Simulation summary

Q: What does DFT-PBEsol give for the band of the N-C stretch of CH2 bonded to C and N (mixed with the rock of CH3 bonded to C; the higher in wavenumber of 2 such; one mode per cell) at the reacting site after the step Si-H* + Hf(NEt2)4 → Si-Hf(NEt2)3* + HNEt2 on hydrogen-terminated silicon (100)-(2×1) with one hydrogen atom at each end of every dimer (1.2 nm² cell) (remark: not checked against measurements; the product may have lower forms; rough, from few k-points)?
A: The infrared intensity (per cell, summed over both in-plane directions) is 51 km/mol.

Task: estimate the HISS result for a single Si vacancy in the near-interface region of SiO2 on (111)-oriented Si (0.9 Å into the Si from interface 1, at a site bonded to 1 O + 3 Si) (remark: one site in one model; shallow levels aren't counted; includes a wider rearrangement of the stack; the carrier is trapped on other atoms nearby; its rebonding leaves an atom further out short of a bond; a broken-symmetry spin state).
Answer: stable charge with the Fermi level at the VBM of Si 0.00 e

Task: estimate the RPBE//rev-vdW-DF2 result for the reaction SiCl4* → SiCl3* + Cl* on Si-terminated IrSi(011) (axes b < a < c) precovered with 3.8 PF3 per nm² (1.57 nm² cell).
Answer: energy of the transition state relative to the gas-phase reactant 2.73 eV and energy of the transition state less that on the clean surface, both relative to the gas 1.35 eV

Q: What does LAK on r²SCAN geometries give for an O atom (bonded to 2 Ga and 1 Zn; 3.50 Å from the defect) at an O vacancy (charge +2; the missing O was bonded to 2 Ga and 1 Zn; nearest metals Ga at 1.9 Å, Ga at 2.0 Å, Zn at 2.0 Å, Zn at 3.2 Å and Ga at 3.3 Å) in amorphous Ga-Zn-O with Ga:Zn = 2:1 (remark: such values missed their lab check; a learned potential made the glass; includes a lasting rearrangement of the glass)?
A: The quadrupole coupling C_Q of ¹⁷O is 4.56 MHz.

Q: What does RPBE//rev-vdW-DF2 give for the reaction Co(Me-amd)2(g) + 4 HCOOH(g) → Co(s) + 4 HCN(g) + 8 CO(g) + 11 H2(g) (Me-amd: N,N'-dimethylacetamidinate) (remark: this method missed its lab check, putting depositions too far uphill)?
A: The electronic reaction energy is 13.76 eV, the reaction free energy with each gas at 1 bar (200 °C) is -0.88 eV, the reaction free energy with each gas at 1 bar (300 °C) is -3.31 eV and the reaction free energy with each gas at 1 bar (400 °C) is -5.77 eV.

Task: estimate the result of a mean-field microkinetic model on optB88-vdW//rev-vdW-DF2 (worse than guessing on published processes) for thermal atomic layer deposition of platinum on Pt(111) from platinum acetylacetonate (Pt(acac)2) and H2O2 (doses: 10 Pa for 2 s then 100 Pa for 10 s, with 5 s purges, acac: acetylacetonate) (remark: this model missed its lab check; the model has no sink for the precursor's carbon, so any that stays limits growth; saturation is unsure, as dense layers rebuild the surface).
Answer: lowest temperature of the ALD window (scanned from 50 to 400 °C) 250 °C

Q: What does DFT-HSE06 give for a B(C)-Mg(Si) pair in 4H-silicon carbide (4H polytype, charge 0, spin 1/2, on the hexagonal site of Si and the quasi-cubic site of C, about C1 symmetry, nucleus: C with 3 Si at 1.83 to 1.85 Å and 1 Mg at 2.07 Å, 3.43 Å from the atom with the most spin) (remark: this charge is never the stable one)?
A: The principal ¹³C hyperfine value (smallest in size) is 1.54 MHz, the principal ¹³C hyperfine value (middle in size) is 2.00 MHz, the principal ¹³C hyperfine value (largest in size) is 34.4 MHz and the core-polarization part of the isotropic ¹³C hyperfine coupling is -12.6 MHz.

Q: What does DFT-r2SCAN give for an O atom (bonded to 1 In and 3 Zn; 3.87 Å from the defect) at interstitial H (charge +1; as a hydroxyl; nearest metals In at 2.5 Å, Zn at 2.5 Å, Zn at 2.6 Å, Zn at 2.8 Å and Zn at 2.8 Å) in amorphous In-Zn-O with In:Zn = 1:5 (remark: such values missed their lab check; a learned potential made the glass; includes a lasting rearrangement of the glass)?
A: The quadrupole coupling C_Q of ¹⁷O is 3.19 MHz and the field-gradient asymmetry η is 0.79.

Task: estimate the DFT-r2SCAN result for ZnO (zinc oxide) [P63mc] (wurtzite structure, under a constant hydrostatic pressure of 8 GPa, in tension along [0001], other stresses relaxed, stress and strain counted from the hydrostatic state).
Answer: strain enthalpy (at 1% tensile strain) 0.5 meV/atom, strain enthalpy (at 2.5% tensile strain) 3.0 meV/atom, strain enthalpy (at 5% tensile strain) 12.7 meV/atom, strain enthalpy (at 7.5% tensile strain) 30.1 meV/atom, strain enthalpy (at 10% tensile strain) 55.8 meV/atom and strain enthalpy (at 12.5% tensile strain) 90.3 meV/atom

Q: What does r²SCAN+rVV10 give for the reaction Si-N + H2S → Si-SH + H-N of one molecule with one Si-N bond in Si2N2O in the amorphous state (at one 1.87 Å bond picked for a low transition state and for a low product, with the attacked Si bonded to 1 O and 3 N, and the leaving N to 3 Si at angles of 89° and 153° to the bond) (remark: a learned potential made the glass)?
A: The zero-point correction to the energy of the molecule beside the bond before it reacts (relative to the free gas and the empty glass) is 0.12 eV and the zero-point correction to the reaction energy (from the free gas and the empty glass) is 0.21 eV.

Task: estimate the DFT-r2SCAN result for the recoil ejection of IrO from the surface of Ir(111), with a quarter layer of O in fcc hollows (2×2) (kick along the outward normal to the group IrO as a whole with ligands that it shared with its neighbours, which has 9 Ir-Ir and 2 O-Ir bonds to the surface and whose Ir lies 1.22 Å below the highest atom, 1.02 nm² cell at 0 K).
Answer: mean length of its Ir-Ir bonds to the surface (before the kick) 2.72 Å, mean length of its O-Ir bonds to the surface (before the kick) 2.04 Å, Ir-O bond length within the group (before the kick) 2.04 Å, total Bader charge of the group (before the kick) -0.57 e, Bader charge of the kicked Ir (before the kick) 0.21 e and mean Bader charge of the Ir bonded to it (before the kick) 0.09 e

Q: What does DFT-r2SCAN give for a Ga atom (neighbours O at 1.87, 1.89 and 1.91 Å; H at 1.52 Å; nearest metal Zn at 2.87 Å; 1.52 Å from the defect) at interstitial H (charge -1; as H on metal; nearest metals Ga at 1.5 Å, Ga at 2.6 Å, Zn at 2.9 Å, Zn at 3.0 Å and Ga at 3.1 Å) in amorphous Ga-Zn-O with Ga:Zn = 1:2 (remark: not checked against measurements; a learned potential made the glass; usually not the lowest form at this charge; includes a lasting rearrangement of the glass; without the cell's charged background, about 0.2 eV higher per unit of positive charge; with the core hole its sign may differ)?
A: The initial-state Ga 1s binding-energy shift (relative to its element's mean in the defect-free film) is -0.02 eV and the initial-state Ga 1s binding-energy shift (relative to the same atom without the defect) is -0.60 eV.

Q: What does HSE06-D3(BJ)//r²SCAN+rVV10 with a ωB97M-V cluster correction give for the etch step (*C)3CH + NF2(g) → (*C)3C• + NHF2(g) (NF2• taking H) on H-passivated diamond(111), one H on each top C atom (0.88 nm² cell) (remark: not checked against measurements)?
A: The reaction energy (from the separated reactants to the separated products) is 1.15 eV, the reaction energy (from the separated reactants to the adsorbed products, before desorption) is 0.80 eV and the desorption energy of the gaseous product is 0.35 eV.

Task: estimate the PBE0-D3(BJ) result for the gas-phase reaction Sc(OMe)3 → ScH(OMe)2 + HCHO (remark: not checked against measurements; the saddle lies below the separated products).
Answer: activation entropy at 298 K and 1 bar (one step) 3 J/(mol K)

Task: estimate the r²SCAN+rVV10 on rescaled rev-vdW-DF2 geometries result for one Ir atom filling a monovacancy 1.2 Å beneath the Rh(110) surface (remark: the same calculation in rev-vdW-DF2 missed its lab check on pure metals).
Answer: substitution energy (Ir taken from solid Ir, Rh returned to solid Rh) -0.12 eV and segregation energy (from the like site 5.2 Å deep, negative if this site is favored) -0.07 eV

Task: estimate the HISS result for a Ca(Al)-H(i) pair in wurtzite aluminum nitride (net spin 1 μB at charge +1 and 0 μB at charge 0) (remark: this method missed its lab check).
Answer: transition level above valence band (+1/0) 0.93 eV and transition level below conduction band (+1/0) 5.68 eV

Task: estimate the r²SCAN+rVV10 result for a 3-atom Mg cluster on TiN(111) terminated by a complete NH layer at the positions of the next N layer (unreacted with the surface) (remark: this method missed its lab check; an idealized termination).
Answer: energy of the heaped or upright form less the flat-lying form 0.75 eV

Task: estimate the DFT (LDA) result for Pca2₁ ZrO2 with Al on 6.25% and Ta on 6.25% of the cation sites ((001) film at 0% biaxial strain, one quasi-random Zr28Al2Ta2O64 cell, uniform polarization reversal through the tetragonal structure) (remark: the same calculation in r2SCAN+rVV10 missed its lab check; real films switch at far lower fields).
Answer: intrinsic coercive field from the path's steepest slope (forward) 7.9 MV/cm and intrinsic coercive field from the path's steepest slope (backward) 8.8 MV/cm

Q: What does DFT-r2SCAN give for Sb_i in a-Si:H ([H] = 10 at.%) (charge -1, mean over cells' lowest sites) (remark: a learned potential made the glass)?
A: The net spin moment is 0.0 μB.

Task: estimate the one-shot HSE06 on r²SCAN+rVV10 orbitals and geometries result for an isolated slab with 8 metal-atom layers built from bulk ferroelectric Pca21 Hf0.5Zr0.5O2 in the (011) orientation (polar axis c, Hf and Zr in alternate planes, at +1.5% biaxial strain, bare) (remark: not checked against measurements; it may have no barrier to the lower form; only metastable; the k-mesh can miss a band edge).
Answer: ionisation energy (polarization's positive face) 5.45 eV, ionisation energy (polarization's negative face) 7.09 eV, electron affinity (polarization's positive face) 1.38 eV, electron affinity (polarization's negative face) 3.03 eV and theoretical band gap (counting any surface states) 4.07 eV

Q: What does r²SCAN+rVV10 give for a free-standing α-Al2O3(0001) thin film (corundum, R-3c, 7 cation layers) (indexed on a 4.8 × 4.8 × 13.0 Å cell, 2×2 cell, bare, doped with 1 Ga for Al per 78 Å² cell, dopants in the second cation layer) (remark: not checked against measurements)?
A: The solution energy (taking up β-Ga2O3 and giving off corundum) is 0.169 eV per Ga and the change on doping in the vacuum-level step (face near the dopants minus far face) is -0.01 eV.

Q: What does r²SCAN+rVV10 give for a bilayer of H-WSeTe (Te-W-Se from the bottom) on H-WSeTe (Se-W-Te from the bottom) in AbA BcB stacking (sites lettered from the bottom, anions in capitals) (remark: not checked against measurements)?
A: The electron transfer from the lower layer to the upper is 0.72 ×10¹² cm⁻².

Task: estimate the DD-RSH-CAM result for the point defect Pd(i) in anosovite-type tantalum(V) nitride (remark: a lower state may be missing; less sure for a partly filled d or f shell; a charge may not be stable; this method missed its lab check).
Answer: transition level above valence band (+2/+1) 1.30 eV, transition level below conduction band (+2/+1) 1.01 eV, transition level above valence band (+1/0) 1.47 eV and transition level below conduction band (+1/0) 0.84 eV

Q: What does DFT-PBEsol give for diffusion of the interstitial O in bulk RhAl (remark: the same calculation in r2SCAN missed its lab check)?
A: The migration barrier is 0.26 eV.